[PBEsol on r2SCAN+rVV10 geometries] vacuum-separated ZrO2 (011) slab containing 10 cation planes and constructed from the non-centrosymmetric orthorhombic structure (space group Pca2_1), polar axis along c, clean surfaces, labeled by the as-cut polarization (remark: not checked against measurements): total energy of the corresponding bulk phase relative to the bulk m-phase (P21/c) = 52.3 meV per cation
[one-shot HSE06 on r2SCAN+rVV10 orbitals and geometries] a free-standing (101) film of 3 cation layers cut from tetragonal (P42/nmc) Hf0.5Zr0.5O2, indexed on a 3.6 × 3.6 × 5.2 Å cell, Hf and Zr in alternate planes, in-plane lattice relaxed, with areas as cut, bare (remark: not checked against measurements): total energy of the corresponding bulk phase relative to the bulk m-phase (P21/c) = 125.9 meV per cation
[r2SCAN+rVV10] free-standing HfO2 slab (parent phase: tetragonal P42/nmc, orientation: (112), cation layers: 3), orientation given in the axes of a 3.6 × 3.6 × 5.2 Å cell, both faces clean, constrained to its original symmetry (remark: not checked against measurements): total energy of the corresponding bulk phase relative to the bulk m-phase (P21/c) = 127.8 meV per cation